InLi2SbSe4 (I-4m2), (100) facet, 13.9 Å thin film / r²SCAN / mean distance to the nearest neighbour 2.697 Å / distance between the film's outermost nuclei 11.68 Å / shortest distance between two atoms 2.607 Å
Cu5Rh (P4/mmm), (110) facet, 5.5 Å thin film / r²SCAN / mean distance to the nearest neighbour 2.484 Å / distance between the film's outermost nuclei 3.745 Å / shortest distance between two atoms 2.448 Å
rock-salt PbTe (Fm-3m), (110) surface, 13.7 Å film / r²SCAN / mean distance to the nearest neighbour 3.081 Å / distance between the film's outermost nuclei 11.85 Å / shortest distance between two atoms 3.061 Å
Cs2AsF5 (I4mm), (100) facet, 13.2 Å thin film / r²SCAN / mean distance to the nearest neighbour 2.191 Å / distance between the film's outermost nuclei 12.45 Å / shortest distance between two atoms 1.783 Å
ZnSe (R3m), (11-20) facet, 4.0 Å thin film / HSE06 / mean distance to the nearest neighbour 2.381 Å / distance between the film's outermost nuclei 2.391 Å / shortest distance between two atoms 2.378 Å
CrLiSe2, film, in (11-20) orientation,, ~7 Å slab cut parallel to {110} of the cubic parent structure, with Na occupying the outermost Li sites / PBEsol / mean distance to the nearest neighbour 2.493 Å / height between the outermost atoms 6.145 Å / distance from a replaced site to the nearest atom of the rest of the film 2.959 Å
Ti2Ge (I4/mmm), (001) facet, 14.3 Å thin film / r²SCAN / mean distance to the nearest neighbour 2.611 Å / distance between the film's outermost nuclei 11.75 Å / shortest distance between two atoms 2.599 Å
Ga2PtY2 (C2/m), (010) facet, 6.4 Å thin film / r²SCAN / mean distance to the nearest neighbour 2.700 Å / distance between the film's outermost nuclei 4.706 Å / shortest distance between two atoms 2.472 Å
Cu2RhHf3, film, in (110) orientation,, ~9 Å slab cut parallel to {110} of the cubic parent structure, with Au occupying the outermost Cu sites / PBEsol / mean distance to the nearest neighbour 2.731 Å / height between the outermost atoms 7.230 Å / distance from a replaced site to the nearest atom of the rest of the film 2.751 Å
Ti2HfN2 (Immm), (100) facet, 9.3 Å thin film / r²SCAN / mean distance to the nearest neighbour 2.067 Å / distance between the film's outermost nuclei 7.673 Å / shortest distance between two atoms 2.005 Å
Ta5W3 (P4/mmm), (110) surface, 6.8 Å film / r²SCAN / mean distance to the nearest neighbour 2.731 Å / distance between the film's outermost nuclei 4.521 Å / shortest distance between two atoms 2.719 Å
SrS3 (Aea2), (100) facet, 13.5 Å thin film / HSE06 / mean distance to the nearest neighbour 2.297 Å / distance between the film's outermost nuclei 12.30 Å / shortest distance between two atoms 2.066 Å
InZr5 (Cmmm), (010) facet, 20.4 Å thin film / r²SCAN / mean distance to the nearest neighbour 3.121 Å / distance between the film's outermost nuclei 18.12 Å / shortest distance between two atoms 3.073 Å
NbRbAsO5Cl (P4/nmm), (100) facet, 13.4 Å thin film / HSE06 / mean distance to the nearest neighbour 1.917 Å / distance between the film's outermost nuclei 12.78 Å / shortest distance between two atoms 1.617 Å
KIO2F2 (Pca21), (100) facet, 4.1 Å thin film / HSE06 / mean distance to the nearest neighbour 2.004 Å / distance between the film's outermost nuclei 2.527 Å / shortest distance between two atoms 1.756 Å
NiCo3 (R-3m), (11-20) facet, 6.1 Å thin film / r²SCAN / mean distance to the nearest neighbour 2.357 Å / distance between the film's outermost nuclei 4.717 Å / shortest distance between two atoms 2.326 Å
Pt3Co7 (C2/m), (110) facet, 14.0 Å thin film / PBEsol / mean distance to the nearest neighbour 2.474 Å / distance between the film's outermost nuclei 13.02 Å / shortest distance between two atoms 2.391 Å
baryte (BaSO4), (001) facet, 10.7 Å thin film / HSE06 / mean distance to the nearest neighbour 1.686 Å / distance between the film's outermost nuclei 10.01 Å / shortest distance between two atoms 1.448 Å
Sr3Mg2 (P4/mmm), (101) surface, 12.3 Å film / r²SCAN / mean distance to the nearest neighbour 3.607 Å / distance between the film's outermost nuclei 11.56 Å / shortest distance between two atoms 3.203 Å
FeMn2As (F-43m), (110) facet, 10.0 Å thin film / PBEsol (remark: doubtful) / mean distance to the nearest neighbour 2.385 Å / distance between the film's outermost nuclei 8.216 Å / shortest distance between two atoms 2.322 Å
Rh2NiAl (Fm-3m), (110) surface, 10.4 Å film / r²SCAN / mean distance to the nearest neighbour 2.527 Å / distance between the film's outermost nuclei 8.393 Å / shortest distance between two atoms 2.484 Å
NiIr2O6 (P42/mnm), (100) facet, 8.9 Å thin film / PBEsol / mean distance to the nearest neighbour 1.911 Å / distance between the film's outermost nuclei 8.572 Å / shortest distance between two atoms 1.882 Å
CaIrInGa2Al (Pmma), (001) surface, 21.3 Å film / r²SCAN / mean distance to the nearest neighbour 2.655 Å / distance between the film's outermost nuclei 19.91 Å / shortest distance between two atoms 2.402 Å
ordered Hf0.8Ti0.2N (I4/m), (110) facet, 10.0 Å thin film / r²SCAN / mean distance to the nearest neighbour 2.145 Å / distance between the film's outermost nuclei 8.935 Å / shortest distance between two atoms 2.080 Å
MnB4 (Pnnm), (010) surface, 13.3 Å film / PBEsol / mean distance to the nearest neighbour 1.754 Å / distance between the film's outermost nuclei 12.69 Å / shortest distance between two atoms 1.623 Å
Cu7Rh3 (C2/m), (110) facet, 3.5 Å thin film / r²SCAN / mean distance to the nearest neighbour 2.481 Å / distance between the film's outermost nuclei 2.623 Å / shortest distance between two atoms 2.448 Å
GaZn2Ag (R3m), (11-20) facet, 8.7 Å thin film / PBEsol / mean distance to the nearest neighbour 2.605 Å / distance between the film's outermost nuclei 7.099 Å / shortest distance between two atoms 2.578 Å
Sr4Bi2O (I4mm), (100) surface, 5.0 Å film / r²SCAN / mean distance to the nearest neighbour 2.788 Å / distance between the film's outermost nuclei 4.654 Å / shortest distance between two atoms 2.379 Å
AlZnLa (C2/m), (110) facet, 3.9 Å thin film / r²SCAN / mean distance to the nearest neighbour 2.712 Å / distance between the film's outermost nuclei 2.488 Å / shortest distance between two atoms 2.479 Å
Sn4Cu2Sr3 (C2/m), (110) facet, 8.5 Å thin film / r²SCAN / mean distance to the nearest neighbour 2.767 Å / distance between the film's outermost nuclei 7.238 Å / shortest distance between two atoms 2.515 Å
In2Zn2Mg2Sr (R-3m), (11-20) facet, 9.2 Å thin film / r²SCAN / mean distance to the nearest neighbour 2.834 Å / distance between the film's outermost nuclei 7.112 Å / shortest distance between two atoms 2.563 Å
SbPS4 (C2221), (110) facet, 10.9 Å thin film / HSE06 / mean distance to the nearest neighbour 2.109 Å / distance between the film's outermost nuclei 9.319 Å / shortest distance between two atoms 1.968 Å